Calculated properties

formula & symmetry & system & functional & DOS near EF (about ±0.4 eV) [states/eV per atom] \\
\hline
Ta4AuC3 & P63/mmc & B substituting for C (site 2 of 2), 5.56% B & DFT-r2SCAN & 0.365 \\